formula; symmetry; system; method; average displacement of first-nearest-neighbor atoms away from the defect site [angstrom]; maximum atomic displacement in the host lattice [angstrom]
MoW6Nb; P4/mmm; neutral Mo-on-W antisite defect (site 3 of 3), 32-atom cell; r2SCAN; -0.003; 0.007
ordered In0.625Al0.375Sb; Pm; neutral Sb vacancy defect (site 5 of 8), 32-atom cell; r2SCAN; -0.235; 0.844
Cs3As2Cl9; P-3m1; neutral Cs vacancy defect (site 2 of 2), 28-atom cell; r2SCAN; 0.021; 0.198
RhCoNiAl; I-4m2; neutral Rh vacancy, 32-atom cell; r2SCAN; -0.058; 0.123
Al3Zn4La2Si; P-4m2; neutral Si-on-Zn antisite defect (site 2 of 3), 40-atom cell; r2SCAN; 0.019; 0.060
BaSr3Zr4O12; Pm; neutral O vacancy (site 1 of 8), 40-atom cell; r2SCAN; 0.022; 0.060
IrRhSrGe2; I-4m2; neutral Ge-on-Rh antisite defect, 25-atom cell; r2SCAN; 0.065; 0.084
Tl3FrI4; Cmmm; neutral Tl-on-I antisite defect (next to 1 Fr and 5 Tl), 32-atom cell; r2SCAN; -0.045; 0.262